First-principles data

HSE06@PBE predicts that a free-standing 2D crystal of monoclinic ordered SnS<sub>0.25</sub>Se<sub>0.5</sub>Te<sub>0.25</sub> (Pm) (1-layer) has an electron affinity χ of 3.26 eV.

PBEsol gives the (11-20) facet of 2H-CuInO<sub>2</sub> (P6<sub>3</sub>/mmc) (thickness t = 6.6 Å) an electron affinity χ of 4.34 eV.

SCAN predicts that the (001) facet of rutile SnO<sub>2</sub> (thickness t = 9.6 Å) has an electron affinity χ of 5.88 eV. Experiment gives SnO2 (P42/mnm) an electron affinity of 4.8 eV.

PBEsol predicts that a neutral Al vacancy in a sheet of AlCl3 (32-atom cell) has an electron affinity χ of 6.69 eV.

r2SCAN predicts that the (110) facet of half-Heusler ScPdSb (thickness t = 4.4 Å) has an electron affinity χ of 3.44 eV.

HSE06 gives the (100) facet of tetragonal GaAl<sub>2</sub>As<sub>3</sub> (I-4m2) (thickness t = 10.1 Å) an electron affinity χ of 4.27 eV.

PBEsol gives the (010) surface of Nb2AsP (Imm2) (3.4 Å film) an electron affinity χ of 4.87 eV.

rev-vdW-DF2 gives the (100) surface of LiSbTe2 (P-421m) (7.3 Å film) an electron affinity χ of 4.36 eV.